Relaxed structures from a DFT study of these cases:
- tricarbonyl(trimethylenemethane)ruthenium adsorbed on a full inhibitor layer of 1,2-ethanedithiol (bound by ethanedithiol → C2H5S2* + ½ H2; 3.4 per nm²) on bare TiN(100)
- the reaction [C2H5S2]* + Ru(tmm)(CO)3 → [C2H5S2]Ru(tmm)(CO)2* + CO (Ru(tmm)(CO)3 = tricarbonyl(trimethylenemethane)ruthenium) at a full inhibitor layer of 1,2-ethanedithiol (bound by ethanedithiol → C2H5S2* + ½ H2; 3.4 per nm²) on bare TiN(100)
- the reaction Ru(tmm)(CO)3 → Ru(tmm)(CO)2* + CO* (Ru(tmm)(CO)3 = tricarbonyl(trimethylenemethane)ruthenium) at a full inhibitor layer of 1,2-ethanedithiol (bound by ethanedithiol → C2H5S2* + ½ H2; 3.4 per nm²) on bare TiN(100)
- tricarbonyl(trimethylenemethane)ruthenium adsorbed on a full inhibitor layer of 1,2-ethanedithiol (bound by ethanedithiol → C2H5S2* + ½ H2; 3.4 per nm²), less one molecule per cell, on bare TiN(100)
- the reaction Ru(tmm)(CO)3 → Ru(tmm)(CO)2* + CO* (Ru(tmm)(CO)3 = tricarbonyl(trimethylenemethane)ruthenium) at a full inhibitor layer of 1,2-ethanedithiol (bound by ethanedithiol → C2H5S2* + ½ H2; 3.4 per nm²), less one molecule per cell, on bare TiN(100)
- the reaction [C2H5S2]* + Ru(tmm)(CO)3 → [C2H5S2]Ru(tmm)(CO)2* + CO (Ru(tmm)(CO)3 = tricarbonyl(trimethylenemethane)ruthenium) at a full inhibitor layer of 1,2-ethanedithiol (bound by ethanedithiol → C2H5S2* + ½ H2; 3.4 per nm²), less one molecule per cell, on bare TiN(100)

They can include metastable forms and reference structures, such as a clean host or a free molecule. Learned potentials proposed many of the starting structures, and made any amorphous part.

A slab (C18H36N80O2RuS12Ti80), relaxed in r2SCAN+rVV10 with the first 80 atoms held:
229
Lattice="13.3585 0 0 0 13.3585 0 0 0 27.5" pbc="T T F"
N 0 0 6
N 6.679 0 6
Ti 4.676 0.668 6
Ti 11.355 0.668 6
N 2.672 1.336 6
N 9.351 1.336 6
Ti 0.668 2.004 6
Ti 7.347 2.004 6
N 5.343 2.672 6
N 12.023 2.672 6
Ti 3.34 3.34 6
Ti 10.019 3.34 6
N 1.336 4.008 6
N 8.015 4.008 6
Ti 6.011 4.676 6
Ti 12.691 4.676 6
N 4.008 5.343 6
N 10.687 5.343 6
Ti 2.004 6.011 6
Ti 8.683 6.011 6
N 0 6.679 6
N 6.679 6.679 6
Ti 4.676 7.347 6
Ti 11.355 7.347 6
N 2.672 8.015 6
N 9.351 8.015 6
Ti 0.668 8.683 6
Ti 7.347 8.683 6
N 5.343 9.351 6
N 12.023 9.351 6
Ti 3.34 10.019 6
Ti 10.019 10.019 6
N 1.336 10.687 6
N 8.015 10.687 6
Ti 6.011 11.355 6
Ti 12.691 11.355 6
N 4.008 12.023 6
N 10.687 12.023 6
Ti 2.004 12.691 6
Ti 8.683 12.691 6
Ti 0 0 8.112
Ti 6.679 0 8.112
N 4.676 0.668 8.112
N 11.355 0.668 8.112
Ti 2.672 1.336 8.112
Ti 9.351 1.336 8.112
N 0.668 2.004 8.112
N 7.347 2.004 8.112
Ti 5.343 2.672 8.112
Ti 12.023 2.672 8.112
N 3.34 3.34 8.112
N 10.019 3.34 8.112
Ti 1.336 4.008 8.112
Ti 8.015 4.008 8.112
N 6.011 4.676 8.112
N 12.691 4.676 8.112
Ti 4.008 5.343 8.112
Ti 10.687 5.343 8.112
N 2.004 6.011 8.112
N 8.683 6.011 8.112
Ti 0 6.679 8.112
Ti 6.679 6.679 8.112
N 4.676 7.347 8.112
N 11.355 7.347 8.112
Ti 2.672 8.015 8.112
Ti 9.351 8.015 8.112
N 0.668 8.683 8.112
N 7.347 8.683 8.112
Ti 5.343 9.351 8.112
Ti 12.023 9.351 8.112
N 3.34 10.019 8.112
N 10.019 10.019 8.112
Ti 1.336 10.687 8.112
Ti 8.015 10.687 8.112
N 6.011 11.355 8.112
N 12.691 11.355 8.112
Ti 4.008 12.023 8.112
Ti 10.687 12.023 8.112
N 2.004 12.691 8.112
N 8.683 12.691 8.112
N 0.001 0 10.24
Ti 4.67 0.651 10.234
Ti 11.338 0.661 10.218
N 2.669 1.336 10.238
Ti 7.363 1.981 10.24
N 5.347 2.671 10.242
Ti 3.317 3.33 10.212
Ti 10.015 3.357 10.241
N 8.014 4.002 10.249
Ti 6.036 4.697 10.24
Ti 12.69 4.656 10.23
N 4.007 5.337 10.239
N 10.689 5.35 10.246
Ti 1.991 5.998 10.221
Ti 8.673 6.004 10.235
N 13.357 6.681 10.25
Ti 4.681 7.337 10.216
Ti 11.355 7.355 10.234
N 2.671 8.008 10.228
N 9.354 8.02 10.237
Ti 0.673 8.699 10.248
Ti 7.353 8.667 10.233
N 5.347 9.356 10.235
Ti 3.329 10.018 10.212
Ti 12.69 11.327 10.244
N 10.688 12.021 10.236
Ti 2.017 12.693 10.219
Ti 8.677 12.686 10.243
N 6.678 0.003 10.261
N 9.354 1.339 10.269
Ti 0.671 2.035 10.25
N 12.015 2.665 10.262
N 1.331 4.009 10.257
N 6.681 6.681 10.254
N 12.023 9.348 10.274
Ti 10.024 10.04 10.255
N 1.337 10.69 10.264
N 8.011 10.685 10.252
Ti 6.018 11.386 10.251
N 4.007 12.017 10.261
Ti 5.353 2.659 12.228
Ti 3.996 5.33 12.233
Ti 9.344 8.024 12.234
Ti 5.352 9.34 12.216
Ti 0.005 13.355 12.219
N 11.38 0.623 12.252
N 4.654 0.666 12.32
Ti 9.378 1.339 12.346
Ti 2.674 1.374 12.322
N 7.353 2.014 12.336
N 3.362 3.338 12.282
N 10.002 3.379 12.288
Ti 8.004 4.023 12.336
N 12.688 4.665 12.314
Ti 10.698 5.371 12.324
N 2.01 6.022 12.296
N 8.693 6.021 12.335
Ti 0.012 6.687 12.256
N 4.672 7.34 12.3
N 11.358 7.357 12.315
Ti 2.673 8.017 12.297
N 7.345 8.686 12.339
N 3.371 9.971 12.252
Ti 7.983 10.712 12.331
Ti 3.974 11.998 12.338
Ti 10.689 12.008 12.322
N 1.984 12.729 12.269
N 8.685 12.696 12.324
Ti 6.674 0.017 12.447
N 0.653 2.002 12.403
Ti 11.998 2.649 12.361
Ti 1.312 4.015 12.44
N 5.994 4.671 12.355
Ti 6.658 6.674 12.433
N 0.683 8.681 12.387
Ti 12.05 9.341 12.385
N 10.015 10.012 12.365
Ti 1.355 10.678 12.362
N 5.984 11.352 12.386
N 12.71 11.358 12.383
H 9.8 8.099 14.414
S 10.667 2.219 14.601
H 5.47 4.106 14.638
S 2.476 11.499 14.595
S 6.738 0.467 14.829
S 1.698 4.633 14.766
H 4.682 9.484 14.793
H 12.673 13.26 14.803
S 2.958 1.597 14.935
H 0.564 1.766 14.854
S 11.37 5.561 14.851
S 6.732 7.005 14.879
S 3.006 7.79 14.872
S 10.532 12.127 14.874
S 7.856 3.985 15.02
S 7.89 10.405 15.004
H 2.871 0.237 15.118
H 7.09 9.308 15.109
H 11.137 10.897 15.107
H 5.283 11.923 15.124
H 7.783 2.643 15.193
S 11.951 8.89 15.163
H 10.875 4.349 15.253
H 1.811 8.068 15.43
C 10.337 8.071 15.371
C 6.118 4.314 15.491
C 3.926 9.22 15.539
C 11.858 13.176 15.53
C 1.304 1.977 15.626
C 6.023 12.431 15.747
C 11.309 1.164 15.939
H 9.332 6.273 15.916
C 10.356 6.652 15.888
C 3.072 10.405 15.923
C 1.214 3.427 16.045
C 5.944 5.747 15.951
H 4.873 5.958 16.031
H 9.725 8.679 16.035
H 0.18 3.647 16.334
H 5.865 3.614 16.29
C 7.074 11.462 16.254
H 4.464 8.843 16.412
H 12.25 12.655 16.401
H 1.153 1.304 16.474
H 12.091 1.729 16.454
H 2.206 10.054 16.484
H 10.488 1.019 16.646
H 3.647 11.044 16.601
H 5.498 12.847 16.614
H 7.888 12.008 16.734
H 1.852 3.619 16.91
H 6.394 5.88 16.937
H 10.799 6.622 16.882
H 6.654 10.762 16.982
H 9.807 10.554 17.406
C 0.265 11.002 17.417
Ru 12.488 9.527 17.586
O 0.907 11.952 17.583
C 0.451 8.205 17.789
O 1.252 7.406 18.016
H 9.934 8.182 18.07
C 10.647 10.758 18.061
H 10.838 11.804 18.276
C 10.811 8.419 18.659
C 11.017 9.779 19.03
H 11.155 7.641 19.33
C 12.26 10.023 19.702
H 12.533 11.045 19.94
H 12.641 9.268 20.379

A slab (C17H31N80O3RuS10Ti80), relaxed in r2SCAN+rVV10 with the first 80 atoms held:
222
Lattice="13.3585 0 0 0 13.3585 0 0 0 27.5" pbc="T T F"
N 0 0 6
N 6.679 0 6
Ti 4.676 0.668 6
Ti 11.355 0.668 6
N 2.672 1.336 6
N 9.351 1.336 6
Ti 0.668 2.004 6
Ti 7.347 2.004 6
N 5.343 2.672 6
N 12.023 2.672 6
Ti 3.34 3.34 6
Ti 10.019 3.34 6
N 1.336 4.008 6
N 8.015 4.008 6
Ti 6.011 4.676 6
Ti 12.691 4.676 6
N 4.008 5.343 6
N 10.687 5.343 6
Ti 2.004 6.011 6
Ti 8.683 6.011 6
N 0 6.679 6
N 6.679 6.679 6
Ti 4.676 7.347 6
Ti 11.355 7.347 6
N 2.672 8.015 6
N 9.351 8.015 6
Ti 0.668 8.683 6
Ti 7.347 8.683 6
N 5.343 9.351 6
N 12.023 9.351 6
Ti 3.34 10.019 6
Ti 10.019 10.019 6
N 1.336 10.687 6
N 8.015 10.687 6
Ti 6.011 11.355 6
Ti 12.691 11.355 6
N 4.008 12.023 6
N 10.687 12.023 6
Ti 2.004 12.691 6
Ti 8.683 12.691 6
Ti 0 0 8.112
Ti 6.679 0 8.112
N 4.676 0.668 8.112
N 11.355 0.668 8.112
Ti 2.672 1.336 8.112
Ti 9.351 1.336 8.112
N 0.668 2.004 8.112
N 7.347 2.004 8.112
Ti 5.343 2.672 8.112
Ti 12.023 2.672 8.112
N 3.34 3.34 8.112
N 10.019 3.34 8.112
Ti 1.336 4.008 8.112
Ti 8.015 4.008 8.112
N 6.011 4.676 8.112
N 12.691 4.676 8.112
Ti 4.008 5.343 8.112
Ti 10.687 5.343 8.112
N 2.004 6.011 8.112
N 8.683 6.011 8.112
Ti 0 6.679 8.112
Ti 6.679 6.679 8.112
N 4.676 7.347 8.112
N 11.355 7.347 8.112
Ti 2.672 8.015 8.112
Ti 9.351 8.015 8.112
N 0.668 8.683 8.112
N 7.347 8.683 8.112
Ti 5.343 9.351 8.112
Ti 12.023 9.351 8.112
N 3.34 10.019 8.112
N 10.019 10.019 8.112
Ti 1.336 10.687 8.112
Ti 8.015 10.687 8.112
N 6.011 11.355 8.112
N 12.691 11.355 8.112
Ti 4.008 12.023 8.112
Ti 10.687 12.023 8.112
N 2.004 12.691 8.112
N 8.683 12.691 8.112
N 0 0.005 10.243
Ti 4.676 0.675 10.24
Ti 11.341 0.662 10.23
N 2.677 1.34 10.24
N 9.35 1.332 10.239
Ti 0.692 2.035 10.243
N 12.022 2.671 10.243
Ti 3.322 3.337 10.226
Ti 10.004 3.345 10.237
N 8.009 3.996 10.244
Ti 6.024 4.691 10.229
Ti 12.698 4.682 10.234
N 3.999 5.344 10.242
N 10.683 5.339 10.239
Ti 8.668 6.002 10.226
N 6.678 6.679 10.249
Ti 4.682 7.342 10.219
Ti 11.365 7.337 10.215
N 2.673 8.009 10.239
N 9.352 8.012 10.233
Ti 0.677 8.697 10.234
Ti 7.341 8.669 10.218
N 5.342 9.357 10.239
Ti 3.321 10.013 10.223
Ti 10.021 10.024 10.241
N 8.017 10.68 10.241
Ti 12.714 11.327 10.226
Ti 6.033 11.375 10.247
N 4.011 12.023 10.249
N 10.692 12.018 10.246
Ti 2.008 12.699 10.215
Ti 8.664 12.69 10.231
Ti 7.35 1.971 10.252
N 5.345 2.676 10.256
N 1.333 4.019 10.262
Ti 1.977 6.011 10.251
N 13.355 6.689 10.275
N 12.023 9.344 10.262
N 1.343 10.692 10.258
N 6.674 13.356 10.264
Ti 12.022 2.67 12.231
Ti 3.996 5.341 12.232
Ti 9.348 8.003 12.212
Ti 5.358 9.343 12.224
Ti 10.702 12.004 12.235
Ti 0.005 13.354 12.229
N 4.665 0.672 12.332
Ti 9.362 1.322 12.288
Ti 2.686 1.376 12.32
N 7.348 1.984 12.348
Ti 5.364 2.679 12.285
N 3.356 3.356 12.316
Ti 8.003 4.007 12.279
N 5.994 4.701 12.307
N 12.67 4.68 12.338
Ti 10.68 5.327 12.304
N 8.683 6.004 12.323
Ti 13.322 6.718 12.349
N 4.678 7.346 12.32
N 11.297 7.324 12.258
Ti 2.686 8.033 12.316
N 0.711 8.711 12.297
N 7.351 8.682 12.325
N 3.372 10.008 12.308
Ti 8.016 10.685 12.314
Ti 3.984 12.011 12.262
N 1.999 12.725 12.281
N 8.705 12.674 12.328
N 11.372 0.657 12.369
N 0.657 2.008 12.375
N 10.016 3.326 12.353
N 1.998 6.027 12.357
Ti 6.676 6.68 12.421
Ti 12.04 9.345 12.365
N 10.032 10.002 12.385
Ti 1.351 10.695 12.394
N 5.998 11.337 12.36
N 12.691 11.354 12.368
Ti 6.657 13.337 12.436
Ti 1.31 4.027 12.456
O 9.527 1.308 14.556
S 12.64 8.248 14.622
H 5.373 11.245 14.702
S 1.924 11.426 14.742
H 0.529 1.389 14.768
S 6.755 3.414 14.755
H 10.274 7.778 14.811
S 2.924 1.494 14.939
S 1.458 4.437 14.878
S 10.548 4.99 14.944
S 6.838 6.893 14.904
S 2.839 7.732 14.913
S 6.597 13.298 14.913
H 9.251 5.383 15.048
S 8.366 10.588 14.959
H 2.926 0.132 15.08
H 4.809 5.567 15.121
H 8.41 9.244 15.091
H 1.527 7.616 15.236
H 7.04 2.268 15.417
C 11.137 7.7 15.483
H 4.098 9.647 15.499
C 5.897 11.738 15.524
C 1.216 1.682 15.564
C 9.569 1.172 15.7
C 5.684 5.754 15.75
C 3.207 9.196 15.938
C 0.937 3.101 16.013
C 11.235 6.281 16.035
C 2.084 10.209 16.086
C 6.943 10.808 16.101
H 13.22 3.192 16.2
C 6.295 4.441 16.195
H 12.277 5.991 16.187
H 1.126 9.701 16.222
H 10.958 8.401 16.303
H 6.538 9.811 16.295
H 5.16 11.969 16.3
H 1.112 0.981 16.394
H 12.339 0.231 16.62
H 5.315 6.271 16.639
H 10.687 11.789 16.668
H 5.567 3.862 16.77
H 7.191 4.609 16.797
H 3.483 8.799 16.92
H 1.454 3.299 16.956
H 10.703 6.18 16.981
H 2.282 10.792 16.99
H 7.355 11.219 17.024
C 11.966 0.584 17.574
Ru 9.761 0.98 17.578
C 10.346 12.166 17.624
C 7.913 0.71 18.024
C 9.812 2.847 17.985
H 12.551 1.351 18.066
H 9.642 11.538 18.157
O 9.854 3.955 18.273
O 6.838 0.511 18.359
C 11.189 13.044 18.37
C 10.595 0.263 19.535
H 11.144 1.022 20.079
H 9.902 13.026 20.117

A slab (C17H31N80O3RuS10Ti80), relaxed in r2SCAN+rVV10 with the first 80 atoms held:
222
Lattice="13.3585 0 0 0 13.3585 0 0 0 27.5" pbc="T T F"
N 0 0 6
N 6.679 0 6
Ti 4.676 0.668 6
Ti 11.355 0.668 6
N 2.672 1.336 6
N 9.351 1.336 6
Ti 0.668 2.004 6
Ti 7.347 2.004 6
N 5.343 2.672 6
N 12.023 2.672 6
Ti 3.34 3.34 6
Ti 10.019 3.34 6
N 1.336 4.008 6
N 8.015 4.008 6
Ti 6.011 4.676 6
Ti 12.691 4.676 6
N 4.008 5.343 6
N 10.687 5.343 6
Ti 2.004 6.011 6
Ti 8.683 6.011 6
N 0 6.679 6
N 6.679 6.679 6
Ti 4.676 7.347 6
Ti 11.355 7.347 6
N 2.672 8.015 6
N 9.351 8.015 6
Ti 0.668 8.683 6
Ti 7.347 8.683 6
N 5.343 9.351 6
N 12.023 9.351 6
Ti 3.34 10.019 6
Ti 10.019 10.019 6
N 1.336 10.687 6
N 8.015 10.687 6
Ti 6.011 11.355 6
Ti 12.691 11.355 6
N 4.008 12.023 6
N 10.687 12.023 6
Ti 2.004 12.691 6
Ti 8.683 12.691 6
Ti 0 0 8.112
Ti 6.679 0 8.112
N 4.676 0.668 8.112
N 11.355 0.668 8.112
Ti 2.672 1.336 8.112
Ti 9.351 1.336 8.112
N 0.668 2.004 8.112
N 7.347 2.004 8.112
Ti 5.343 2.672 8.112
Ti 12.023 2.672 8.112
N 3.34 3.34 8.112
N 10.019 3.34 8.112
Ti 1.336 4.008 8.112
Ti 8.015 4.008 8.112
N 6.011 4.676 8.112
N 12.691 4.676 8.112
Ti 4.008 5.343 8.112
Ti 10.687 5.343 8.112
N 2.004 6.011 8.112
N 8.683 6.011 8.112
Ti 0 6.679 8.112
Ti 6.679 6.679 8.112
N 4.676 7.347 8.112
N 11.355 7.347 8.112
Ti 2.672 8.015 8.112
Ti 9.351 8.015 8.112
N 0.668 8.683 8.112
N 7.347 8.683 8.112
Ti 5.343 9.351 8.112
Ti 12.023 9.351 8.112
N 3.34 10.019 8.112
N 10.019 10.019 8.112
Ti 1.336 10.687 8.112
Ti 8.015 10.687 8.112
N 6.011 11.355 8.112
N 12.691 11.355 8.112
Ti 4.008 12.023 8.112
Ti 10.687 12.023 8.112
N 2.004 12.691 8.112
N 8.683 12.691 8.112
N 13.357 0.004 10.245
Ti 4.674 0.658 10.234
Ti 11.34 0.665 10.229
N 2.676 1.338 10.236
N 9.352 1.334 10.242
Ti 0.69 2.032 10.24
Ti 7.361 1.976 10.249
N 5.343 2.673 10.242
N 12.02 2.674 10.24
Ti 3.312 3.339 10.213
Ti 9.997 3.351 10.248
Ti 6.036 4.693 10.241
Ti 12.703 4.684 10.226
N 4.004 5.342 10.239
N 10.683 5.34 10.245
Ti 1.978 6.012 10.248
Ti 8.667 5.996 10.234
Ti 4.683 7.342 10.214
Ti 11.362 7.339 10.221
N 2.674 8.011 10.235
N 9.352 8.011 10.239
Ti 0.676 8.696 10.231
Ti 7.343 8.667 10.221
N 5.343 9.358 10.241
Ti 3.325 10.016 10.224
Ti 10.019 10.024 10.244
N 8.017 10.681 10.242
Ti 12.712 11.326 10.228
N 10.691 12.019 10.246
Ti 2.007 12.698 10.213
Ti 8.664 12.692 10.23
N 6.675 -0.001 10.262
N 1.332 4.018 10.257
N 8.009 3.996 10.251
N 6.68 6.679 10.254
N 13.355 6.691 10.269
N 12.023 9.344 10.264
N 1.343 10.691 10.259
Ti 6.033 11.375 10.252
N 4.01 12.019 10.253
Ti 5.342 2.655 12.225
Ti 12.032 2.67 12.227
Ti 4.006 5.34 12.226
Ti 9.345 8.002 12.224
Ti 5.359 9.343 12.229
Ti 10.701 12.003 12.236
Ti 0.001 13.353 12.232
N 4.662 0.667 12.324
Ti 9.367 1.332 12.29
Ti 2.657 1.371 12.312
N 3.352 3.356 12.299
Ti 7.981 4.011 12.328
N 12.685 4.684 12.301
Ti 10.69 5.328 12.311
N 8.687 6.003 12.336
Ti 13.326 6.724 12.344
N 4.677 7.344 12.304
N 11.299 7.326 12.265
Ti 2.689 8.024 12.307
N 0.715 8.712 12.292
N 7.352 8.688 12.318
N 3.373 10 12.299
Ti 8.008 10.696 12.321
Ti 3.985 12.007 12.278
N 1.995 12.728 12.273
N 8.707 12.679 12.324
N 11.372 0.66 12.362
N 0.655 2.007 12.37
N 7.336 1.997 12.351
N 10.022 3.332 12.368
Ti 1.327 4.045 12.447
N 5.987 4.675 12.356
N 2.001 6.024 12.368
Ti 6.667 6.683 12.414
Ti 12.037 9.342 12.366
N 10.03 10.005 12.387
Ti 1.353 10.697 12.389
N 5.997 11.344 12.38
N 12.693 11.355 12.379
Ti 6.668 13.356 12.437
O 9.638 1.323 14.563
S 12.69 8.221 14.616
H 5.281 4.5 14.695
S 2.059 11.464 14.711
H 0.184 2.111 14.785
H 5.325 11.532 14.82
S 6.717 0.137 14.897
S 3.228 1.591 14.883
S 1.349 4.231 14.895
S 11.059 4.865 14.933
S 6.846 7.166 14.869
H 10.347 7.64 14.901
S 2.88 7.706 14.895
S 7.574 3.864 15.041
S 8.31 10.605 14.963
H 3.429 0.27 15.105
H 8.172 9.259 15.09
H 7.221 2.556 15.164
H 1.561 7.684 15.23
H 9.754 4.775 15.26
H 4.22 9.603 15.356
C 5.959 4.556 15.549
C 11.241 7.619 15.535
C 0.74 2.644 15.561
C 5.942 12.002 15.588
C 9.851 1.062 15.666
C 3.344 9.188 15.86
C 6.092 5.98 16.042
C 2.255 10.236 16.044
C 1.855 1.763 16.087
C 11.443 6.222 16.101
C 6.948 11.007 16.133
H 1.289 9.755 16.224
H 1.506 0.75 16.299
H 5.577 3.905 16.339
H 5.085 6.331 16.286
H 12.696 13.187 16.345
H 0.046 2.865 16.377
H 12.482 6.061 16.391
H 11.065 8.319 16.357
H 6.47 10.056 16.386
H 10.901 11.508 16.369
H 5.28 12.301 16.409
H 3.669 8.813 16.834
H 2.506 10.812 16.94
H 2.293 2.196 16.989
H 6.694 6.006 16.953
H 10.806 6.048 16.969
H 7.434 11.409 17.022
C 12.385 0.14 17.336
C 10.637 11.845 17.364
Ru 10.217 0.7 17.489
H 13.043 0.827 17.852
H 9.914 11.236 17.894
C 8.384 0.578 18.042
C 10.477 2.527 17.99
C 11.581 12.608 18.113
O 10.661 3.609 18.314
O 7.312 0.474 18.423
C 11.096 13.149 19.344
H 11.73 0.467 19.903
H 10.388 12.57 19.925

A slab (C10H25N80S10Ti80), relaxed in r2SCAN+rVV10 with the first 80 atoms held:
205
Lattice="13.3585 0 0 0 13.3585 0 0 0 25" pbc="T T F"
N 0 0 6
N 6.679 0 6
Ti 4.676 0.668 6
Ti 11.355 0.668 6
N 2.672 1.336 6
N 9.351 1.336 6
Ti 0.668 2.004 6
Ti 7.347 2.004 6
N 5.343 2.672 6
N 12.023 2.672 6
Ti 3.34 3.34 6
Ti 10.019 3.34 6
N 1.336 4.008 6
N 8.015 4.008 6
Ti 6.011 4.676 6
Ti 12.691 4.676 6
N 4.008 5.343 6
N 10.687 5.343 6
Ti 2.004 6.011 6
Ti 8.683 6.011 6
N 0 6.679 6
N 6.679 6.679 6
Ti 4.676 7.347 6
Ti 11.355 7.347 6
N 2.672 8.015 6
N 9.351 8.015 6
Ti 0.668 8.683 6
Ti 7.347 8.683 6
N 5.343 9.351 6
N 12.023 9.351 6
Ti 3.34 10.019 6
Ti 10.019 10.019 6
N 1.336 10.687 6
N 8.015 10.687 6
Ti 6.011 11.355 6
Ti 12.691 11.355 6
N 4.008 12.023 6
N 10.687 12.023 6
Ti 2.004 12.691 6
Ti 8.683 12.691 6
Ti 0 0 8.112
Ti 6.679 0 8.112
N 4.676 0.668 8.112
N 11.355 0.668 8.112
Ti 2.672 1.336 8.112
Ti 9.351 1.336 8.112
N 0.668 2.004 8.112
N 7.347 2.004 8.112
Ti 5.343 2.672 8.112
Ti 12.023 2.672 8.112
N 3.34 3.34 8.112
N 10.019 3.34 8.112
Ti 1.336 4.008 8.112
Ti 8.015 4.008 8.112
N 6.011 4.676 8.112
N 12.691 4.676 8.112
Ti 4.008 5.343 8.112
Ti 10.687 5.343 8.112
N 2.004 6.011 8.112
N 8.683 6.011 8.112
Ti 0 6.679 8.112
Ti 6.679 6.679 8.112
N 4.676 7.347 8.112
N 11.355 7.347 8.112
Ti 2.672 8.015 8.112
Ti 9.351 8.015 8.112
N 0.668 8.683 8.112
N 7.347 8.683 8.112
Ti 5.343 9.351 8.112
Ti 12.023 9.351 8.112
N 3.34 10.019 8.112
N 10.019 10.019 8.112
Ti 1.336 10.687 8.112
Ti 8.015 10.687 8.112
N 6.011 11.355 8.112
N 12.691 11.355 8.112
Ti 4.008 12.023 8.112
Ti 10.687 12.023 8.112
N 2.004 12.691 8.112
N 8.683 12.691 8.112
N -0.001 0.004 10.246
Ti 4.671 0.655 10.236
Ti 11.35 0.661 10.225
N 2.675 1.338 10.238
N 9.351 1.335 10.246
Ti 0.688 2.032 10.242
Ti 7.346 1.982 10.233
N 5.339 2.673 10.241
N 12.018 2.673 10.242
Ti 3.313 3.337 10.215
Ti 10 3.361 10.245
N 8.009 3.997 10.248
Ti 6.037 4.693 10.242
Ti 12.703 4.682 10.227
N 4.004 5.342 10.239
N 10.684 5.341 10.246
Ti 1.978 6.011 10.247
Ti 8.667 5.996 10.233
Ti 4.683 7.342 10.212
Ti 11.361 7.335 10.224
N 2.675 8.01 10.233
N 9.352 8.011 10.241
Ti 0.677 8.697 10.23
Ti 7.345 8.669 10.222
N 5.345 9.357 10.241
Ti 3.328 10.016 10.221
Ti 10.022 10.024 10.244
N 8.017 10.679 10.243
Ti 12.71 11.327 10.229
N 10.691 12.019 10.246
Ti 2.004 12.699 10.217
Ti 8.66 12.68 10.22
N 1.332 4.017 10.258
N 6.68 6.68 10.254
N 13.355 6.691 10.27
N 12.024 9.342 10.266
N 1.343 10.692 10.259
Ti 6.031 11.375 10.255
N 4.008 12.019 10.257
N 6.673 13.357 10.259
Ti 9.353 1.326 12.24
Ti 5.342 2.655 12.226
Ti 12.023 2.666 12.233
Ti 4.007 5.339 12.227
Ti 9.346 8.003 12.227
Ti 5.361 9.343 12.23
Ti 10.701 12.007 12.24
Ti 13.354 13.353 12.235
N 4.663 0.667 12.334
Ti 2.655 1.37 12.317
N 7.342 1.998 12.334
N 3.351 3.355 12.304
Ti 7.984 4.011 12.328
N 12.684 4.683 12.3
Ti 10.689 5.326 12.315
N 8.687 6.003 12.335
Ti 13.327 6.724 12.349
N 4.678 7.343 12.298
N 11.299 7.326 12.267
Ti 2.691 8.022 12.303
N 0.719 8.712 12.288
N 7.354 8.69 12.321
N 3.376 9.993 12.288
Ti 8.01 10.699 12.323
Ti 3.985 12.004 12.291
N 1.991 12.728 12.274
N 8.708 12.684 12.31
Ti 6.671 0.005 12.429
N 11.353 0.663 12.388
N 0.651 2.007 12.369
N 10.016 3.321 12.385
N 5.987 4.674 12.357
N 2.001 6.022 12.368
Ti 6.668 6.684 12.415
Ti 12.041 9.342 12.367
N 10.032 10.006 12.384
Ti 1.356 10.696 12.385
N 5.998 11.346 12.39
N 12.695 11.354 12.381
Ti 1.326 4.045 12.451
S 12.722 8.208 14.602
H 5.314 4.487 14.695
S 2.147 11.452 14.687
H 0.122 2.145 14.762
S 6.853 0.241 14.872
S 3.168 1.553 14.904
S 1.342 4.229 14.898
S 11.081 4.866 14.928
S 6.829 7.19 14.862
H 10.38 7.644 14.909
S 2.921 7.691 14.882
H 5.449 11.645 14.864
S 7.626 3.906 15.02
S 8.399 10.659 14.963
H 3.32 0.217 15.094
H 8.236 9.321 15.117
H 7.328 2.588 15.189
H 1.612 7.694 15.248
H 9.78 4.772 15.271
H 4.317 9.559 15.309
C 0.685 2.654 15.547
C 5.998 4.558 15.543
C 11.279 7.617 15.536
C 6.082 12.122 15.615
C 3.439 9.166 15.828
C 6.106 5.984 16.035
C 2.372 10.233 16.024
C 1.765 1.732 16.076
C 11.481 6.218 16.096
H 1.405 9.769 16.232
C 7.084 11.127 16.163
H 1.375 0.728 16.261
H 5.64 3.898 16.335
H 5.093 6.314 16.285
H 13.351 2.885 16.36
H 12.523 6.054 16.374
H 11.117 8.319 16.358
H 5.436 12.447 16.437
H 6.591 10.196 16.458
H 3.773 8.79 16.799
H 6.711 6.022 16.943
H 2.652 10.816 16.907
H 2.194 2.132 16.996
H 10.851 6.045 16.97
H 7.606 11.543 17.024
